DFT results

- Al substituted at the Zr position in non-crystalline Zr41Si11N48, averaged over sites: r2SCAN meta-GGA (remark: a learned potential made the glass) Bader charge of Al 2.46 e, Bader volume of Al 4.2 Å³, magnetic moment of Al 0.0 μB, distance from Al to its nearest atom 1.89 Å
- amorphous Al2O3 with 7.2 F atoms/nm², surface Al atom (bonded to 2 F and 2 O, and to Cl of the adsorbate; 0.1 Å below the adsorbate-free surface's top heavy atom) beside intact adsorbed BCl3, coverage = 0.90/nm2: r2SCAN on r2SCAN+rVV10 geometries (remark: one small patch, and a learned potential made the glass; the surface is metastable, as it has a lower form; partly dissociated, with a bond stretched by over 18%; at best metastable, as a reacted form is lower; a bond of the surface opens) Bader charge of Al (ground state) 2.50 e, Bader charge of Al (with the core hole, counting its charge) 2.94 e
- bare TiN(100), Al atom (bonded to 3 C, and to N of the surface) of intact adsorbed AlMe3, coverage 0.86 per nm²: r2SCAN on r2SCAN+rVV10 geometries Bader charge of Al (ground state) 2.31 e, Bader charge of Al (with the core hole, counting its charge) 2.37 e, adsorbate's gain of Bader electrons with the core hole (which overstates the charge transfer) 0.47
- clean AlN(10-10), surface Al atom (bonded to 3 N, and to N of the adsorbate; 0.1 Å below the adsorbate-free surface's top heavy atom) beside intact adsorbed aniline, coverage = 1.08/nm2: r2SCAN on r2SCAN+rVV10 geometries Bader charge of Al (ground state) 2.39 e, Bader charge of Al (with the core hole, counting its charge) 2.67 e